| compound | space group | system | theory | remark | result |
|---|---|---|---|---|---|
| SnSTe | R3m | neutral S vacancy (site 2 of 2), 24-atom cell | LDA | - | average DOS within approximately ±0.4 eV of the Fermi level 0.313 states/eV per atom |
| IrPt3Si4 | Pm | silver on the platinum site (site 3 of 3), 8.33% Ag substitution | r²SCAN | - | average DOS within approximately ±0.4 eV of the Fermi level 0.220 states/eV per atom |
| SrCu | Pnma | neutral Cu vacancy (site 2 of 2), 32-atom cell, Cu-rich | HSE | doubtful: it includes the strain energy of another functional's geometry | E_f 0.3 eV |
| Sr2Sn3O8 | C2/m | sulfur on the oxygen site (site 2 of 3), sublattice concentration 1/16 | r²SCAN | - | computed maximum bandgap in the neighbourhood of the Fermi energy 2.726 eV; computed HOMO-LUMO gap 2.726 eV |
| Au3Ag7Ga | P3 | Ni substituting for Ag (next to 7 Ag, 2 Au and 2 Ga), 1 in 21 | r²SCAN | - | unit-cell edge length a 5.722 Å; cell length c 6.955 Å; avg. dopant–NN distance (11 neighbors) 2.764 Å; per-atom volume change ΔV/V0 -1.306 % |
| (11-20) HgInPSe surface | R3m | slab thickness = 10.5 Å | WC | doubtful: it includes the strain energy of another functional's geometry | γ_surf 0.5 J/m² |
| MnFeCoNi | P3m1 | - | GGA-PBEsol | - | lowest zone-center optical phonon frequency (negative if imaginary) 134.5 cm-1 |
| NbTi5Si6 | Immm | aluminum on the silicon site (site 1 of 3), sublattice concentration 1/12 | GGA-PBEsol | - | average DOS within approximately ±0.4 eV of the Fermi level 0.587 states/eV per atom |